Calculated properties

Within PET-OMAD-S (machine-learned potential), the (11-20) facet of BiPt₂Lu₂Sb (R3m) (d_slab = 6.9 Å) is found to have a surface energy of 1.16 J/m2. Within DFT (LDA), NbSSe (P6₃mc) is found to have a density of states within about 0.2 eV of the Fermi level of 0.913 states/eV per atom. The (100) surface of TiMoSi2 (Imm2) (9.2 Å film) was studied in DFT-PBEsol, where its mean distance to the nearest neighbour equals 2.513 Å, its distance between the film's outermost nuclei equals 7.578 Å and its shortest distance between two atoms equals 2.452 Å. A slab model of the (101) surface of TlNi₂S₂ (slab thickness of about 7 Å) was studied in DFT (LDA), where its work function equals 5.07 eV. A Sb_Te⁰ center (site 3 of 5) in BiSb₃SeTe₅ (Cm) (30-atom supercell) was studied in r²SCAN+D3(BJ), where its computed widest gap near the Fermi level equals 0.516 eV and its computed gap between filled and empty levels equals 0.000 eV. Mg3SiGe2N6 (P31m) was studied in RPBE, where its energy of formation equals -0.34 eV/atom. Within SevenNet-0+D3(BJ) (machine-learned potential), a sheet of Ge2CO2 (I-4m2) (3 layers) is found to have a cleavage energy of 0.50 J/m2. The (001) facet of AuPd (P2/m) (d_slab = 11.5 Å) was studied in DFT-PBEsol, where its computed band gap equals 0.00 eV. Bi substituting for W (site 2 of 4) in W4S7Te (P3m1) (8.33% Bi) was studied in DFT (LDA) (remark: doubtful), where its net spin moment of the cell equals 0.198 μB and its largest spin moment on one atom equals 0.047 μB. A 2D sheet of Mo₄Se₇S (R3m) (2 monolayers) was studied in DFT (LDA) (remark: doubtful), where its ionization energy equals 5.37 eV. Within PET-MAD-S 1.6 (machine-learned potential), Ag₃Ca₃AsP₂ (P-6) is found to have a shear modulus (Hill average) of 40.92 GPa, a Young's modulus (Hill average) of 102.0 GPa, a highest zone-centre vibration of the computed cell of 250.5 cm⁻¹, an energy of mixing from CaAgAs and CaAgP in the P-62m structure of 3.022 meV/atom, a Poisson's ratio (Hill average) of 0.246 and a longitudinal speed of sound in a polycrystal of 4.809 km/s. Within PBE+D3, the (11-20) facet of GaInPAs (P3m1) (d_slab = 8.3 Å) is found to have an electron affinity of 3.89 eV. A neutral O vacancy in CaTaO3 (Pm-3m) (40-atom cell) was studied in DFT-PBEsol, where its mean outward shift of the defect site's first shell of neighbours equals -0.583 Å and its largest shift of a host atom equals 0.583 Å. The (001) surface of scheelite-type CaMoO4 (I41/a) (5.7 Å film) was studied in DFT-PBE (remark: doubtful: it includes the strain energy of another functional's geometry), where its surface energy equals 0.40 J/m2. The (110) surface of Li2PtSb (F-43m) (13.5 Å film) was studied in DFT-r2SCAN, where its surface energy equals 0.71 J/m2. Within DFT-PBE, the (001) facet of Mo₂WSi₆ (C222) (d_slab = 13.2 Å) is found to have a surface energy of 1.93 J/m2. Within DFT-PBEsol, a Ge_Ga center in AlGaAg₂O₄ (P-3m1) (1 in every 4 substituted) is found to have a substitution energy of 1.25 eV. cubic GaAs was studied in HSE06@PBE, where its computed widest gap near the Fermi level equals 1.107 eV and its computed gap between filled and empty levels equals 1.107 eV. Measurements on GaAs (F-43m) find a band gap of 1.4 eV (zincblende). A 2D sheet of CrPS₄ was studied in DFT-r2SCAN, where its electron affinity equals 4.68 eV. Within DFT-r2SCAN, the (0001) facet of hcp Co (P6₃/mmc) (d_slab = 14.1 Å) is found to have a surface energy of 2.26 J/m2. As measured, Co (β (HCP), P63/mmc) has a mean surface energy of 2.1 J/m². Within DFT-PBEsol, the (100) surface of W2Mo5 (C2/m) (9.4 Å film) is found to have a mean distance to the nearest neighbour of 2.564 Å, a distance between the film's outermost nuclei of 8.145 Å and a shortest distance between two atoms of 2.450 Å. A Gd_La center in A-La₂O₃ (1 in every 12 substituted) was studied in DFT-PBE, where its net spin moment of the cell equals 7 μB and its largest spin moment on one atom equals 6.772 μB. Within DFT-PBE, a V_In⁰ center (site 1 of 2) in Ga₂In₂As₃Sb (R3m) (32-atom supercell) (remark: doubtful) is found to have a density of states within about 0.4 eV of the Fermi level of 0.281 states/eV per atom. A Sn_Sb center (3-fold site) in Sb₂SSeTe (R3m) (1 in every 14 substituted) was studied in PBE+D3(BJ), where its substitution energy equals -0.17 eV.